Within r2SCAN on r2SCAN+rVV10 geometries, a C atom (bonded to 3 H and C; C-C 1.53 Å) of intact adsorbed Ru(EtCp)2 on amorphous HfO2 with 6.7 F atoms/nm² (coverage 0.84 per nm²) (remark: one small patch, and a learned potential made the glass; the surface is metastable, as it has a lower form) is found to have a C Bader charge (ground state) of 0.00 e, a q_Bader(C) with the core hole (hole charge included) of -1.15 e and a ΔN_Bader of the adsorbate (core-hole state minus ground state, overestimates charge transfer) of 0.07.
A C atom (bonded to 3 H, and to Si of the surface) of intact adsorbed GaMe3 on adsorbate-free β-Si3N4(10-10) (coverage 0.76 per nm²) was studied in r2SCAN on r2SCAN+rVV10 geometries (remark: partly dissociated, with a bond stretched by over 18%; at best metastable, as a reacted form is lower), where its C Bader charge (ground state) equals -0.69 e.